r2SCAN run on amorphous In-Zn oxide (In:Zn = 1:5), O atom (bonded to 4 Zn; 3.48 Å from the defect) at interstitial H (charge +1; as a hydroxyl; nearest metals Zn at 2.3 Å, Zn at 2.4 Å, Zn at 2.6 Å, Zn at 2.7 Å and Zn at 2.8 Å) (remark: not checked against measurements; a learned potential made the glass; includes a lasting rearrangement of the glass; without the cell's charged background, about 0.2 eV higher per unit of positive charge; with the core hole its sign may differ) finished: initial-state oxygen 1s core-electron binding energy minus its mean value in the film without defects = 0.04 eV, O 1s binding energy shift in the initial-state approximation, relative to the same atom without the defect = 0.17 eV
HSE06 run on interstitial H near the interface of Al2O3 on Ge(001), 0.2 Å into the Ge from interface 1, the upper (001) face of Ge against Al2O3, bonded to 1 O at charge +1, bonded to 1 Ge at charge -1 (remark: one site in one model; this method missed its lab check) finished: Fermi-contact term A_iso for Ge-73, atom of highest spin density, q = 0 = -26.1 MHz
TASK on r2SCAN+rVV10 geometries run on shorted metal-ferroelectric-metal structure of Pca2_1 ZrO2(001) with W(110) as top and bottom electrodes, 8 cation planes thick, bcc W strained to fit the film, abrupt single-domain model, polarization counted from cubic fluorite, with 1 O removed for each outermost cation at its top interface, polarized away from the top interface (remark: the same calculation in HSE06 missed its lab check) finished: electron barrier Φe at the interface with negative bound polarization charge = 1.57 eV, n-type SBH (polarization into the interface) = 2.26 eV, Φp (P pointing away from the interface) = 3.56 eV, hole Schottky barrier height with polarization pointing toward the interface = 2.87 eV
r2SCAN molecular dynamics run on InP (indium phosphide) in F-43m, recoil event initiated on the phosphorus sublattice, coordination 4 In, 144-atom box, 0 K, recoil angle ≈3° to [110] and 33° to a PKA-to-neighbor bond vector, impact parameter b = 0.2 Å for P 4.2 Å ahead (remark: may be off, as a trajectory didn't conserve energy well) finished: max. KE of any other atom (E_PKA = 15.7 eV) = 2.4 eV
r2SCAN run on gallium zinc oxide (amorphous, 1 Ga per 1 Zn), Zn atom (bonded to 4 O; 3.64 Å from the defect) at interstitial H (charge +1; as a hydroxyl; nearest metals Ga at 2.4 Å, Ga at 2.4 Å, Zn at 2.5 Å, Zn at 2.6 Å and Zn at 2.9 Å) (remark: not checked against measurements; a learned potential made the glass; without the cell's charged background, about 0.2 eV higher per unit of positive charge; with the core hole its sign may differ) finished: initial-state zinc 1s core-electron binding energy minus its mean value in the film without defects = 0.54 eV, Zn 1s binding energy shift in the initial-state approximation, relative to the same atom without the defect = 0.50 eV
HSE06 run on near-interfacial V_O defect with one F atom added, a-La2O3 on a-SiO2, 3.1 Å from interface 1 on the amorphous La2O3 side (remark: one site in one model; a lower structure may be missing; not checked against measurements) finished: defect passivation energy, F2 molecule reference, mid-gap Fermi level of amorphous La2O3 (negative = energy released) = -4.75 eV, energy change on passivation from HF, evolving 1/2 H2, with the Fermi level at midgap of amorphous La2O3 (exothermic < 0) = -1.85 eV
ωB97X-D3(BJ) run on reactant complex of the gas-phase reaction Mo(MeCp)(CO)(NO) + SiH(OSiH3)3 → MoH(Si(OSiH3)3)(MeCp)(CO)(NO), singlet; second reactant: a molecular model of a hydride; surface modeled: silica finished: entropy relative to the separated reactants at 298 K and 1 bar = -206.5 J/(mol K), bond length d_Mo–Si of the additional bond between the two reacting species = 2.47 Å, Mo-Si Mayer bond order (extra bond between the reactants) = 0.75, bond length d_Mo–H of the additional bond between the two reacting species = 1.73 Å, Mo-H Mayer bond order (extra bond between the reactants) = 0.62, Hirshfeld charge of the first reactant fragment = 0.23 e
r2SCAN+rVV10 run on bare Ru(0001), band of the symmetric N-C stretch of CH3 bonded to N (one mode per cell) at the reacting site before the step SiMe3* → SiMe2* + Me* (earlier: SiMe3(NMe2) dissociates at its bond to NMe2), 1.0 nm² cell (remark: not checked against measurements) finished: IR intensity per cell with the field normal to the surface = 4.6 km/mol
r2SCAN run on O atom in an interstitial position near the boundary between monoclinic HfO2(001) and amorphous SiO2, depth of 5.5 Å in amorphous SiO2 from interface 1, 1 O neighbor(s) in charge state +2, 2 Si neighbor(s) in charge state -2 (remark: one site in one model; includes a wider rearrangement of the stack; the defect moves or rebonds away from this site; not converged with the cell's size; its depth differs with its charge; the same calculation in HSE06 missed its lab check) finished: disproportionation energy U_eff for 2 D^q → D^(q+1) + D^(q−1), q = -1 = -2.24 eV
r2SCAN+rVV10 run on adsorbate-free TiN(100), reaction AlMe2(OiPr) → AlMe(OiPr)* + Me* (dissociative adsorption), 1.16 nm² simulation cell finished: ZPE(adsorbed state before reaction) − ZPE(separated reactants) = 0.04 eV
rev-vdW-DF2 run on SiCl4* dissociation to SiCl3* + Cl* on the (100) face of Ni-terminated δ-Ni2Si, axes chosen so that b < a < c, carrying 15.3 Si per nm², periodic surface cell of 1.05 square nanometres (remark: this method missed its lab check on clean surfaces' barriers) finished: activation barrier relative to the adsorbed reactant = 0.68 eV, Ea,rev (from separately adsorbed products) = 1.58 eV, transition-state energy relative to the gas-phase reactant = 0.21 eV
RPBE//rev-vdW-DF2 run on reaction Ir(MeCp)(chd)* → Ir(chd)* + (MeCp)* on Ir(211) precovered with 7.7 O per nm², 1.82 nm² cell, chd: 1,3-cyclohexadiene (remark: it binds differently on the clean surface) finished: transition-state energy relative to that on the clean surface, both referenced to the gas phase = 2.27 eV
r2SCAN run on indium gallium oxide (amorphous, 1 In per 5 Ga), O atom (bonded to 3 Ga; 3.03 Å from the defect) at an O vacancy holding one H (charge +1; as H on metal; the missing O was bonded to 4 Ga; nearest metals Ga at 1.9 Å, Ga at 2.2 Å, Ga at 2.3 Å, Ga at 2.5 Å and Ga at 3.3 Å) (remark: not checked against measurements; a learned potential made the glass; without the cell's charged background, about 0.2 eV higher per unit of positive charge; with the core hole its sign may differ) finished: initial-state oxygen 1s core-electron binding energy minus its mean value in the film without defects = -0.32 eV, O 1s binding energy shift in the initial-state approximation, relative to the same atom without the defect = 0.17 eV
r2SCAN run on TaN (tantalum nitride) in P-62m, Na_i migration finished: Q_Bader(Na), lowest-energy state = 0.72 e, Na magnetic moment in the lowest-energy configuration = 0 Bohr magnetons, relaxation volume in the lowest-energy state = 12.5 Å3, closest Na-N contact in the lowest-energy structure = 2.24 Å, closest Na-Ta contact in the lowest-energy structure = 2.27 Å
r2SCAN on r2SCAN+rVV10 geometries run on MgAl2O4 glass, one triplet O2 molecule, most favorable site in one cell, center to nearest glass atom 2.22 Å before insertion, shortest contact after insertion 2.44 Å for O–O (remark: not checked against measurements; a learned potential made the glass; the search can miss sites where the gas takes an electron or reacts) finished: energy of solution from the gas phase (negative if energetically favourable) = 1.64 eV
HSE06 on r2SCAN geometries run on amorphous Ga-Zn oxide (Ga:Zn = 1:5), H atom (neighbours Zn at 1.64 Å (which has 3 O), Zn at 1.70 Å (3 O); nearest O at 2.56 and 2.58 Å) at interstitial H (charge -1; as H on metal; nearest metals Zn at 1.6 Å, Zn at 1.7 Å, Zn at 2.4 Å, Zn at 2.4 Å and Zn at 3.0 Å) (remark: such values missed their lab check, which had only other elements; a learned potential made the glass; usually not the lowest form at this charge) finished: ²H QCC (C_Q) = -0.050 MHz, EFG asymmetry parameter η = 0.77
optB88-vdW on rev-vdW-DF2 geometries run on bare Re(0001), ordered monolayer of the phosphonic acid C10H6F17O3P (R-PO(OH)2 → RPO3H* + ½ H2, R = 1H,1H,2H,2H-perfluorodecyl), 3.81 molecules per nm², 1 per cell (remark: not checked against measurements) finished: grafting energy per molecule from the vapour onto the ungrafted surface (favourable when negative) = -3.41 eV
r2SCAN run on amorphous In-Ga-Zn oxide (In:Ga:Zn = 4:1:1), Zn atom (bonded to 4 O; 3.93 Å from the defect) at interstitial H (charge +1; as a hydroxyl; nearest metals In at 2.5 Å, In at 2.5 Å, In at 2.8 Å, In at 3.0 Å and In at 3.3 Å) (remark: such values missed their lab check; a learned potential made the glass) finished: nuclear quadrupole coupling constant C_Q of ⁶⁷Zn = 24.4 MHz, EFG asymmetry parameter η = 0.76
r2SCAN run on indium gallium oxide (amorphous, 1 In per 2 Ga), O atom (bonded to 1 In and 3 Ga; 3.01 Å from the defect) at an O vacancy holding one H (charge -1; as H on metal; the missing O was bonded to 2 In and 1 Ga; nearest metals Ga at 1.6 Å, In at 2.4 Å, In at 2.5 Å, Ga at 3.2 Å and Ga at 3.4 Å) (remark: not checked against measurements; a learned potential made the glass; metals trap two of the electrons, and in HSE06 such forms are almost never as stable as charge +1; includes a lasting rearrangement of the glass; without the cell's charged background, about 0.2 eV higher per unit of positive charge; with the core hole its sign may differ) finished: initial-state oxygen 1s core-electron binding energy minus its mean value in the film without defects = 0.45 eV, O 1s binding energy shift in the initial-state approximation, relative to the same atom without the defect = 0.19 eV
HSE06 run on Si DB backed by three Si atoms near the Si(001)/Al2O3 interface, 0.5 Å into the Si from interface 2, the lower (001) face of Si against Al2O3, total charge +1, reaction: Si-H → bare Si + H in a nearby bond (remark: one path at one site in one model; this method missed its lab check) finished: activation energy for the reverse reaction, Ea,r = 0.70 eV
r2SCAN+rVV10 run on a bilayer of PtSSe (Se-Pt-S from the bottom) on GaS in AbbA BcA stacking, sites lettered from the bottom, anions in capitals, strained to a common lattice (remark: not checked against measurements) finished: VB maximum position w.r.t. the vacuum above the slab (at 0.20 of the Γ→K segment) = -6.650 eV, VBM weight on layer 1 from the bottom = 6 %, VBM weight on layer 2 from the bottom = 94 %, vacuum-aligned CBM (top-side vacuum, 0.46 of the way from Γ to M) = -4.860 eV, projected weight of the lowest-energy conduction band state on layer 1 from the bottom = 3 %, projected weight of the lowest-energy conduction band state on layer 2 from the bottom = 97 %
RPBE on rescaled r2SCAN geometries run on Al (aluminum) in Fm-3m, Mn-F complex (substitutional Mn and off-center substitutional F on two Al sites), supercell with 108 lattice sites (remark: the same calculation in r2SCAN missed its lab check on indium's pairs in Cu and Ag; may include binding to the vacancy beside F; may not be converged with the k-mesh) finished: Eb of the most stable configuration found (Eb > 0 for attraction) = 0.061 eV
PBE0-D3(BJ) on r2SCAN+rVV10 geometries run on GeO2 glass, reaction Ge-O + HCl → Ge-Cl + H-O of one molecule with one Ge-O bond, for cleavage of one 1.75 Å bond selected for a low transition-state energy, where the attacked Ge has 4 O neighbors and the departing O has 2 Ge neighbors, with an Ge–O–Ge angle of 128° (remark: the same calculation in r2SCAN+rVV10 missed its lab check on reaction energies; a learned potential made the glass) finished: net reaction energy E_rxn (reference: molecule in vacuum and empty glass matrix, negative values favorable) = -0.37 eV
HSE06 run on θ-alumina, hydrogen in an interstitial position neighboring a vacancy on the aluminum sublattice, charge +1, spin 3/2, on the Al site with 4 O at a mean 1.77 Å, about Cs symmetry, nucleus: O with 3 Al at 1.80 to 1.94 Å, 4.76 Å from the atom with the most spin, mean of 2 alike finished: Np↑ − Np↓ in the atom's PAW sphere = 0.403 electrons
PBEsol on HSE06 geometries run on baddeleyite-type hafnium oxide, tungsten substituting for hafnium neighboring tin substituting for hafnium, charge +1, spin 1/2, about C1 symmetry, nucleus: W with 7 O at 1.93 to 2.21 Å, part of the defect and with the most spin (remark: transition-metal guests' couplings missed their lab check; the orbital term is left out, and may be large; the isotropic part lacks core polarization) finished: axial part b of the tungsten-183 hyperfine interaction (A∥ = a_iso + 2b) = 35.4 MHz
PBEsol on HSE06 geometries run on 4H-silicon carbide, vanadium substituting for silicon neighboring chlorine substituting for carbon, 4H polytype, charge +2, spin 1, on the quasi-cubic site of C and the quasi-cubic site of Si, about C3v symmetry, nucleus: C with 4 Si at 1.93 to 1.96 Å and 1 V at 2.41 Å, 2.41 Å from the atom with the most spin finished: isotropic HFCC for ¹³C = -3.79 MHz, dipolar ¹³C hyperfine coupling constant T (A∥ = a_iso + 2T) = -0.11 MHz, site spin magnetisation (Voronoi-cell integration) = 0.027 electrons
HSE06 on r2SCAN+rVV10 geometries run on o-ZrO2 (Pca2_1) anion-doped with Se on 1.56% of the anion sublattice, Zr32O63Se supercell, zero stress (remark: not checked against measurements) finished: calculated band gap (counting any defect levels) = 4.1 eV
r2SCAN run on zinc-blende gallium phosphide, oxygen substituting for phosphorus neighboring oxygen substituting for phosphorus, charge +2, C2v symmetry, atom: the other of the defect's two O, with 3 Ga as neighbours finished: Einstein frequency along the stiffest axis (all other atoms fixed) = 419 cm-1, single-atom vibrational frequency along the axis of intermediate stiffness with all other atoms frozen = 394 cm-1, Einstein wavenumber along the softest principal axis (all other atoms fixed) = 270 cm-1
r2SCAN+rVV10//rev-vdW-DF2 run on Co(CH2CHCH2)(CO)2* → Co(CH2CHCH2)(CO)* + CO* on Co/Si-terminated CoSi2(110) (remark: the same calculation in rev-vdW-DF2 missed its lab check; the saddle is mainly another motion than the bond's breaking) finished: activation barrier relative to the adsorbed reactant = 0.62 eV
HSE06 ΔSCF on r2SCAN+rVV10 geometries run on amorphous InGaZnO4 bearing 6.9 OH groups per square nanometer, In atom (in C5H8InO3; bonded to 3 O, and to 3 O of the surface) of the adsorbed product of the step O-In(acac)2* + H2O → O-In(OH)(acac)* + Hacac (earlier: In(acac)3 binds at O-H and loses acac as Hacac), surface concentration Γ = 0.86 nm⁻² (remark: its lab check passed, but had no case like this; one small patch, and a learned potential made the glass; the surface is metastable, as it has a lower form; its calibration, in a metal, may not carry over; the product may have lower forms) finished: In 3d5/2 core ionization energy (relative to the vacuum level of the surface with no adsorbate, calibrated using one experimental peak) = 449.27 eV
HSE06 ΔSCF run on SiO2/4H-SiC(11-20) stack, C atom (bonded to 3 Si at 1.77 to 1.78 Å; 2.1 Å from the defect's centre; 5.5 Å into the 4H-SiC from the interface) at a Si vacancy (charge -3; spin moment 1 μB; 3.8 Å into the 4H-SiC from the interface) in a stack (remark: atoms' shifts narrowly missed their lab check; one small model of the interface; the mean of any spin-split line) finished: C 1s BE shift (reference: mean peak position inside defect-free 4H-SiC) = -3.14 eV
r2SCAN+rVV10 run on amorphous SiOCN containing 11 atomic percent hydrogen (modeled as Si40O40N18C10H14), reaction Si-N + HBr → Si-Br + H-N of one molecule with one Si-N bond, attack at Si bearing 3 O and 1 N, one 1.73 Å bond chosen as representative, leaving N attached to 3 Si with its other bonds 115° and 122° from it (remark: barely checked against measurements; the glass is a bond-switching model; probably about 0.2 eV too low, to judge by coupled cluster on molecules; the highest of 2 saddles) finished: TS energy (relative to the isolated molecule and bare glass) = 1.87 eV, transition-state energy above the molecule's lowest state beside the bond = 2.34 eV